Calculated properties

According to r2SCAN+U, Rb2MnOF4 (P4/mmm) has a density of 3.74 g/cm³ and an energy above competing phases of 22 meV/atom. At the r2SCAN level, SrSi₂ (strontium disilicide) (P4₂/mmc, #131) shows a density of 3.47 g/cm³, an energy above competing phases of 47 meV/atom, a cohesive energy of 4.09 eV/atom and a states at Fermi level of 0.25 per eV per atom. In experiments on SrSi2 (phase not stated), the density is 3.35 g/cm³ (cubic). At the vdW-DF3-opt2 level, rhombohedral LaOF (R-3m) shows a density of 6.10 g/cm³ and an energy above competing phases of -53 meV/atom. In the lab, LaOF (phase not stated) shows a density of 6.02 g/cm³. At the r2SCAN level, Nb2Ni21Be6 (Fm-3m) shows a density of 8.20 g/cm³, an energy above competing phases of 104 meV/atom, a cohesive energy of 4.76 eV/atom and a states at Fermi level of 0.53 per eV per atom.